Computed values

Q: What does PET-OMAD-S (machine-learned potential) give for InAlN2 (space group Pmc21)?
A: The elastic Debye temperature θD is 528.6 K.

Q: What does HSE06 give for Ir2CoNiAl4 (space group P4mm) (remark: without LO-TO splitting)?
A: The highest Γ-point phonon frequency is 448 cm-1.

Task: estimate the HSE06 result for LaMn2 (space group Fd-3m) (remark: not the ground state).
Answer: total magnetic moment per atom 2.91 μB per atom

Q: What does r2SCAN give for Ge2TeS3 (space group C2) (uniaxially strained by +0.5% along [010])?
A: The CBM effective mass is 0.77 m₀.

Task: estimate the HSE06 result for Pb8S5SeTe2 (space group P2/m).
Answer: volume per atom 28.8 A^3/atom

Task: estimate the r2SCAN result for In3Al3N2As4 (space group P3m1).
Answer: calculated electronic band gap 0.00 eV

Q: What does LDA give for SnHfReS6 (space group P3m1) (remark: doubtful: it includes the strain energy of another functional's geometry)?
A: The formation energy is -0.78 eV/atom.

Task: estimate the PBEsol result for Ta2SnSe4 (space group Imm2).
Answer: electronic density of states near the Fermi level (within about 0.2 eV) 0.315 states/eV per atom